Computed values

When the (110) surface of Tl2WCl6 (Fm-3m) (7.1 Å film) is calculated with PET-OMat-S (machine-learned potential), the surface energy is 0.04 J/m².
We ran DFT (PBE) on the (11-20) surface of MgZnTe2 (P3m1) (11.2 Å film) and found that its surface energy is 0.23 J/m².
We ran DFT (PBE) on the monoclinic Co4Ir (001) surface (C2/m) (10.7 Å film) and found that its surface energy is 2.62 J/m².
We ran PW91 on the (110) surface of Ba2AgSb (Fm-3m) (5.8 Å film) (remark: doubtful: it includes the strain energy of another functional's geometry) and found that its surface energy is 0.40 J/m².
When the (010) surface of CoNiCuAl3 (Amm2) (8.2 Å film) is calculated with EAM (force field), the surface energy is 1.12 J/m².
We ran LDA (VWN) on the (0001) surface of AgMg3 (P63/mmc) (12.2 Å film) (remark: doubtful: it includes the strain energy of another functional's geometry) and found that its surface energy is 0.87 J/m².
We ran DFT-LDA on the rhombohedral CdPbSeTe (11-20) surface (R3m) (8.5 Å film) (remark: doubtful: it includes the strain energy of another functional's geometry) and found that its surface energy is 0.39 J/m².
We ran MACE-MPA-0 (machine-learned potential) on the orthorhombic Mo3Ta2 (010) surface (Fmmm) (9.2 Å film) and found that its surface energy is 2.62 J/m².
We ran vdW-DF-cx on the monoclinic Al4Ni3 (001) surface (C2/m) (13.6 Å film) (remark: doubtful: it includes the strain energy of another functional's geometry) and found that its surface energy is 1.83 J/m².
We ran DFT (PBEsol) on the (100) surface of FeB-type TiSi (Pnma) (6.5 Å film) (remark: doubtful: it includes the strain energy of another functional's geometry) and found that its surface energy is 2.51 J/m².
We ran PW91 on the rhombohedral TaHfO4 (11-20) surface (R-3m) (7.1 Å film) (remark: doubtful: it includes the strain energy of another functional's geometry) and found that its surface energy is 0.99 J/m².
When the monoclinic ordered Zr0.2Ti0.8N (100) surface (C2/m) (8.8 Å film) is calculated with BLYP (remark: doubtful: it includes the strain energy of another functional's geometry), the surface energy is 2.26 J/m².
We ran PET-OMat-S (machine-learned potential) on the orthorhombic Zn2CuNi (110) surface (Pmmm) (6.3 Å film) and found that its surface energy is 1.20 J/m².
We ran PET-OMat-S (machine-learned potential) on the NiAs-type CrSb (10-10) surface (13.9 Å film) and found that its surface energy is 0.89 J/m².
When the Au (001) surface (8.3 Å film) is calculated with r2SCAN meta-GGA, the surface energy is 1.05 J/m². When Au (Fm-3m) is measured, the mean surface energy is 1.41 J/m² (near melting point).
We ran WC on the orthorhombic GaPt2Sb (100) surface (Pmn2_1) (5.7 Å film) (remark: doubtful: it includes the strain energy of another functional's geometry) and found that its surface energy is 1.34 J/m².
We ran PBE+D4 on the orthorhombic BiSeCl (001) surface (Pnma) (15.0 Å film) (remark: doubtful: it includes the strain energy of another functional's geometry) and found that its surface energy is 0.21 J/m².
When the monoclinic NiPdGeSi (010) surface (P2_1/m) (3.4 Å film) is calculated with PET-OMat-S (machine-learned potential), the surface energy is 1.17 J/m².
We ran DFT (PBE) on the hexagonal SnAuY (10-10) surface (P6_3mc) (8.2 Å film) and found that its surface energy is 1.21 J/m².
When the (010) surface of Fe5Co (Cmmm) (4.0 Å film) is calculated with MACE-MPA-0 (machine-learned potential), the surface energy is 2.26 J/m².
When the cubic Li2S (111) surface (16.4 Å film) is calculated with DFT (PBEsol), the surface energy is 0.38 J/m².
When the (110) surface of zinc-blende BP (F-43m) (20.9 Å film) is calculated with DFT (PBEsol) (remark: doubtful: it includes the strain energy of another functional's geometry), the surface energy is 2.19 J/m².
When the tetragonal PtRh (110) surface (P4/mmm) (11.6 Å film) is calculated with RPBE (remark: doubtful: it includes the strain energy of another functional's geometry), the surface energy is 1.79 J/m².
We ran MACE-MPA-0 (machine-learned potential) on the (001) surface of TiNbN2 (I41/amd) (10.7 Å film) and found that its surface energy is 1.08 J/m².
We ran DFT-LDA on the AuCd-type PtMo (001) surface (9.8 Å film) and found that its surface energy is 2.65 J/m².
We ran r2SCAN meta-GGA on the (11-20) surface of HfNbC2 (P-6m2) (8.0 Å film) and found that its surface energy is 3.50 J/m².
When the trigonal Ga3Ni2 (0001) surface (P-3m1) (14.8 Å film) is calculated with DFT (PBE), the surface energy is 1.36 J/m².
When the orthorhombic ZnMg2O3 (001) surface (Immm) (4.5 Å film) is calculated with DFT (PBEsol) (remark: doubtful: it includes the strain energy of another functional's geometry), the surface energy is 2.33 J/m².
We ran r2SCAN meta-GGA on the (11-20) surface of ferroelectric LiNbO3 (R3c) (7.8 Å film) and found that its surface energy is 1.30 J/m².
When the (11-20) surface of η-Hf3N2 (R-3m) (11.2 Å film) is calculated with DFT (PBEsol), the surface energy is 2.67 J/m².
We ran DFT (PBEsol) on the tetragonal Al4Ba (100) surface (I4/mmm) (6.9 Å film) (remark: doubtful: it includes the strain energy of another functional's geometry) and found that its surface energy is 1.01 J/m².
We ran DFT (PBE) on the trigonal MoVN2 (10-10) surface (P-3m1) (9.6 Å film) (remark: doubtful: it includes the strain energy of another functional's geometry) and found that its surface energy is 2.08 J/m².